PBEsol on r2SCAN geometries gives the recoil ejection of SiF3 from the surface of H/Si(100)-(2×1) (1 H per dimer atom) + HF (3.4 nm⁻²) (kick along the outward normal to the group SiF3 as a whole, which has 1 Si-Si bond to the surface and whose Si lies 1.08 Å below the highest atom, 1.18 nm² cell at 0 K) (remark: the same calculation in r2SCAN missed its lab check on differences between elements' cohesive energies) a frozen-atom removal energy (to take neutral SiF3 far away with every atom frozen) of 3.27 eV.

HSE06 on r2SCAN geometries gives the recoil ejection of H from the surface of β-Si3N4(10-10) surface with 4.5 NH2/nm² and 4.5 NH/nm² (kick along the outward normal to the H atom, which has 1 H-N bond to the surface and is outermost, 1.32 nm² cell at 0 K) (remark: not checked against measurements) a frozen-atom removal energy (to take neutral H far away with every atom frozen) of 4.88 eV.

HSE06 on r2SCAN geometries gives the recoil ejection of CH3 from the surface of amorphous SiO2 with 4.1 Si-CH3 per nm² (kick along the outward normal to the group CH3 as a whole, which has 1 C-Si bond to the surface and whose C lies 0.82 Å below the highest atom, 1.45 nm² cell at 0 K) (remark: not checked against measurements; a learned potential made the glass) a frozen-atom removal energy (to take neutral CH3 far away with every atom frozen) of 4.51 eV.

HSE06 on r2SCAN geometries gives the recoil ejection of O from the surface of bare α-Al2O3(0001) (kick along the outward normal to the O atom, which has 3 O-Al bonds to the surface and lies 0.14 Å below the highest atom, 1.37 nm² cell at 0 K) (remark: not checked against measurements) a frozen-atom removal energy (to take neutral O far away with every atom frozen) of 8.97 eV.

RPBE on r2SCAN geometries predicts that the recoil ejection of GeH from the surface of hydrogen-terminated Si0.5Ge0.5 (100) in the 2×1 reconstruction with singly capped dimer atoms (kick 25° from the outward normal at a random open azimuth to the group GeH as a whole, which has 2 Ge-Ge and 1 Ge-Si bonds to the surface and whose Ge lies 1.45 Å below the highest atom, 1.22 nm² cell at 0 K) (remark: not checked against measurements) has a frozen-atom removal energy (to take neutral GeH far away with every atom frozen) of 5.15 eV.

PBEsol on r2SCAN geometries gives the recoil ejection of Cl from the surface of initially bare Cu(100), then modified (added Cl: 1.0 per nm²) (kick along the outward normal to the Cl atom, which has 4 Cl-Cu bonds to the surface and is outermost, 1.01 nm² cell at 0 K) (remark: the same calculation in r2SCAN missed its lab check on differences between elements' cohesive energies) a frozen-atom removal energy (to take neutral Cl far away with every atom frozen) of 3.84 eV.

r2SCAN+rVV10 on r2SCAN geometries predicts that the recoil ejection of TiO from the surface of initially bare TiN(100), then modified (added O: 1.4 per nm²) (kick along the outward normal to the group TiO as a whole, which has 5 Ti-N bonds to the surface and whose Ti lies 1.66 Å below the highest atom, 0.71 nm² cell at 0 K) (remark: not checked against measurements) has a frozen-atom removal energy (to take neutral TiO far away with every atom frozen) of 8.02 eV.

HSE06 on r2SCAN geometries predicts that the recoil ejection of Hf from the surface of rearranged form of bare monoclinic HfO2(001) (kick along the outward normal to the Hf atom, which has 5 Hf-O bonds to the surface and lies 0.92 Å below the highest atom, 1.06 nm² cell at 0 K) (remark: not checked against measurements) has a frozen-atom removal energy (to take neutral Hf far away with every atom frozen) of 23.26 eV.

r2SCAN predicts that the recoil ejection of CH from the surface of 4H-SiC(000-1), with one H on each top C atom (kick along the outward normal to the group CH as a whole, which has 3 C-Si bonds to the surface and whose C lies 1.10 Å below the highest atom, 0.98 nm² cell at 0 K) (remark: not checked against measurements) has a frozen-atom removal energy (to take neutral CH far away with every atom frozen) of 10.53 eV.